Simulation summary

O vacancy with added N near the amorphous Al₂O₃/amorphous InGaZnO₄ interface (d_int = 6.4 Å (in a-InGaZnO₄, from interface #1)) was studied in r2SCAN meta-GGA (remark: one site in one model; the defect moves or rebonds away from this site; a lower structure may be missing; includes a wider rearrangement of the stack; not checked against measurements), where its passivation reaction energy at the midgap Fermi level of amorphous InGaZnO₄, chemical potential set by N₂ molecules (negative if exothermic) equals 1.70 eV and its ΔE_pass for NH₃ → passivated defect + 3/2 H₂, EF at midgap of a-InGaZnO₄ (negative = exothermic) equals 2.69 eV.